DFT results

PET-OMat-S+D3(BJ) (machine-learned potential) run on Mg4AsPN6 in #8 finished: volume = 11.4 Å³ per atom